Calculated properties

## BaPtGe3 [I4mm], Bi_Ge (5-fold site), 1 in 15
HSE06 results
substitution energy: 0.35 eV